Formula	Space group	System	Method	Remark	Result	expt.
hexagonal Al3Ge2RhY3	P-62m, hexagonal	-	r2SCAN+rVV10	-	density of states within about 0.4 eV of the Fermi level 0.279 states/eV per atom	-
orthorhombic BiCuS2SeSr	Cmcm, orthorhombic	-	r2SCAN meta-GGA	-	lattice constant a 4.041 Å; lattice constant b 13.28 Å; lattice constant c 10.76 Å; density 5.786 g/cm³; mean distance to the nearest neighbour 2.579 Å; mean distance from Se to its 2 nearest neighbours 2.544 Å	-
mitrofanovite Pt3Te4	-	-	r2SCAN+D3(BJ)	-	density of states within about 0.4 eV of the Fermi level 0.312 states/eV per atom	-
trigonal Cd2Mg3Se6Zn	P3m1, trigonal	point defect Bi_Se (next to 1 Mg and 3 Zn), 1 out of 24	LDA+U	doubtful: the moment doesn't fit the electron count, so bands are partly filled on this k-mesh	net spin moment of the cell 0.556 μB; largest spin moment on one atom 0.215 μB	-
monoclinic MgSn5Te6	C2/m, monoclinic	-	r2SCAN meta-GGA	-	lattice constant a 7.746 Å; lattice constant b 13.37 Å; lattice constant c 7.745 Å	-
monoclinic ordered ZnIn2Se2.5S1.5	Pm, monoclinic	-	MACE-MPA-0+D3(BJ) (machine-learned potential)	-	bulk modulus 33 GPa	-
tetragonal NiPt2	I4/mmm, tetragonal	(100) slab, thickness t = 5.4 Å	HSE06 hybrid DFT	-	net moment 0.6 μB/atom	-
trigonal CHf2N2V	P3m1, trigonal	(11-20) slab, thickness t = 6.3 Å	r2SCAN meta-GGA	-	mean distance to the nearest neighbour 2.046 Å; distance between the film's outermost nuclei 4.731 Å; shortest distance between two atoms 1.904 Å	-
cubic CoGaRuV	F-43m, cubic	-	MACE-MPA-0 (machine-learned potential)	-	longitudinal speed of sound in a polycrystal 5.932 km/s; transverse speed of sound in a polycrystal 2.982 km/s; elastic Debye temperature 425.2 K	-
tetragonal C2TaTi	I41/amd, tetragonal	point defect Si_C, 1 out of 16	GGA-PBEsol	-	substitution energy 3.6 eV	-
triclinic Ag3CuGe2S6	P1, triclinic	-	r2SCAN meta-GGA	-	energy of formation -0.3 eV/atom	-
C11b Cr2Al	I4/mmm	Na substituting for Cr, 1 in 18	DFT-LDA	doubtful: it includes the strain energy of another functional's geometry	substitution energy 3.8 eV	-
orthorhombic MoV3	Cmcm, orthorhombic	-	SevenNet-l3i5 (machine-learned potential)	-	volume 14 Å³/atom	-
cubic GaMgNbOs	F-43m, cubic	(110) slab, thickness t = 19.9 Å	r2SCAN meta-GGA	-	surface energy 2.0 J/m2	-
TiSnS4	Imma	-	revTPSS	doubtful: the gap is so narrow that the bands may be crossed or inverted	calculated smallest direct gap 0.099 eV	-
cubic O3Se5Zn4	P-43m, cubic	-	WC	doubtful: it includes the strain energy of another functional's geometry	energy of formation 0.1 eV/atom	-
CaCoNi2Ga4	R-3m	-	MACE-MPA-0 (machine-learned potential)	-	lowest optical phonon at the zone centre (negative if imaginary) 81.38 cm⁻¹	-
orthorhombic Co3MnRu2	Amm2, orthorhombic	-	GGA-PBEsol	-	density of states within about 0.4 eV of the Fermi level 1.282 states/eV per atom; energy of mixing from MnRu5 and MnCo5 in the Amm2 structure 37.36 meV/atom	-
hexagonal Co5Ni	P-62m, hexagonal	-	r2SCAN+rVV10	-	volume 10 Å³/atom	-
monoclinic Cs2GeSe4	C2/m, monoclinic	point defect Rb_Cs (site 2 of 2), 1 out of 12	r2SCAN meta-GGA	-	lattice constant a 15.44 Å; lattice constant b 7.726 Å; lattice constant c 10.23 Å; mean distance from the doped site to its 10 nearest neighbours 3.819 Å; change in volume per atom -0.643 %	-
tetragonal Ga3PtSr	I4mm, tetragonal	point defect Ag_Pt, 1 out of 5	HISS	-	density of states within about 0.4 eV of the Fermi level 0.339 states/eV per atom	-
rhombohedral F6RuTl	R-3, rhombohedral	point defect Ti_Ru, 1 out of 4	PBEsol+DMFT	-	largest lasting moment of a d shell in the paramagnet 2.653 μB; largest instantaneous moment of a d shell 2.864 μB	-
tetragonal BaSe4TiZn	P4/nbm, tetragonal	(101) slab, thickness t = 9.6 Å	HSE06 hybrid DFT	-	surface energy 0.4 J/m2	-
monoclinic CrCsP2S7	C2, monoclinic	point defect Cl_S (site 1 of 4), 1 out of 28	SOGGA	-	net spin moment of the cell 11 μB; largest spin moment on one atom 2.814 μB	-
cubic In5Sr	F-43m, cubic	point defect Ag_In (6-fold site), 1 out of 20	r2SCAN meta-GGA	doubtful	density of states within about 0.4 eV of the Fermi level 0.459 states/eV per atom	-
Sc5GeS5	C2/m	(010) surface, 7.8 Å film	GGA-PBEsol	-	surface energy 0.7 J/m2	-
orthorhombic Ag5Pd	Cmmm, orthorhombic	-	r2SCAN meta-GGA	-	energy of formation -0.1 eV/atom	-
cubic MnAl (manganese aluminum)	Pm-3m, cubic	-	HSE06 hybrid DFT	-	density of states within about 0.4 eV of the Fermi level 0.331 states/eV per atom; spin polarisation near the Fermi level -56.42 %; largest spin moment on one atom 3.915 μB	MnAl (τ, P4/mmm): ordered moment = 1.94 μB (for Mn)
tetragonal HfGeO4 (hafnium germanate)	I41/a, tetragonal	point defect Ru_Hf, 12.5% Ru doping	WC	-	net spin moment of the cell 2 μB; largest spin moment on one atom 1.441 μB	-
hexagonal CaGeZn	P63/mmc, hexagonal	-	GGA-PBEsol	-	energy of formation -0.6 eV/atom	-
monoclinic MoS2Se2Ta	P2/m, monoclinic	2D form, 1 monolayer	r2SCAN+D3(BJ)	-	mean distance to the nearest neighbour 2.467 Å; height between the outermost atoms 3.214 Å; lattice constant a 3.329 Å; lattice constant b 5.777 Å	-
monoclinic OsP4Ru	P2/m, monoclinic	point defect Co_Ru, 1 out of 8	r2SCAN meta-GGA	-	net spin moment of the cell 1 μB; largest spin moment on one atom 0.791 μB	-